Simulation summary

Crystal  Symmetry  Case  Method  Calculated band gap [eV]
Ca2HfO4  I4/mmm, #139  P = 15 GPa  hybrid DFT (HSE06)  5.12